Simulation summary

Crystal; Space group; Case; Method; ⁷⁵As NQCC [MHz]; net spin within the atom's Voronoi cell [electrons]
zinc blende GaAs; No. 216; As vacancy complexed with Ga on the As site, charge 0, spin 1/2, about C1 symmetry, nucleus: As with 4 Ga at 2.40 to 2.51 Å, 3.8 Å from the atom with the most spin; PBEsol on HSE06 geometries; -31.2; 0.053